Calculated properties

Formula & System & Theory & Result \\
\hline
gaseous SnF2(OH) & name: difluoro(hydroxo)tin & ωB97M-V//ωB97X-D3(BJ) & Sn 5s AO contribution to the excess-electron MO (optimized anion) 39 %; Sn 5p AO contribution to the excess-electron MO (optimized anion) 25 %; F 2p AO contribution to the excess-electron MO (optimized anion) 17 %; O 2p AO contribution to the excess-electron MO (optimized anion) 13 %; rms radius of the added electron's orbital at the anion equilibrium geometry 1.8 Å \\
gaseous SnCl2(OEt) & name: dichloro(ethoxo)tin & ωB97M-V//ωB97X-D3(BJ) & Sn 5s AO contribution to the excess-electron MO (optimized anion) 31 %; Cl 3p AO contribution to the excess-electron MO (optimized anion) 30 %; Sn 5p AO contribution to the excess-electron MO (optimized anion) 26 %; O 2p AO contribution to the excess-electron MO (optimized anion) 7 %; rms radius of the added electron's orbital at the anion equilibrium geometry 2.2 Å \\
gaseous SnCl2(OH) & name: dichloro(hydroxo)tin & ωB97M-V//ωB97X-D3(BJ) & Sn 5s AO contribution to the excess-electron MO (optimized anion) 32 %; Cl 3p AO contribution to the excess-electron MO (optimized anion) 31 %; Sn 5p AO contribution to the excess-electron MO (optimized anion) 25 %; O 2p AO contribution to the excess-electron MO (optimized anion) 7 %; rms radius of the added electron's orbital at the anion equilibrium geometry 2.1 Å \\
gaseous SnF4(NHMe2) & name: (dimethylamine)tetrafluorotin & ωB97M-V//ωB97X-D3(BJ) & Sn 5s AO contribution to the excess-electron MO (optimized anion) 36 %; F 2p AO contribution to the excess-electron MO (optimized anion) 31 %; Sn 5p AO contribution to the excess-electron MO (optimized anion) 27 %; contribution from outside the free atoms' occupied shells to the extra electron's orbital in the optimised anion 4 %; rms radius of the added electron's orbital at the anion equilibrium geometry 1.8 Å \\